Computed values

1. elemental phosphorus (space group Cmce), black phosphorus structure, a < c < b, uniaxial tension along [100], other stresses relaxed: r²SCAN+rVV10 (remark: past the first instability in r2SCAN+rVV10) gap between the layers (at 22.5% tensile strain) 2.918 Å, gap between the layers (at 25% tensile strain) 2.871 Å, gap between the layers (at 27.5% tensile strain) 2.841 Å, gap between the layers (at 30% tensile strain) 2.806 Å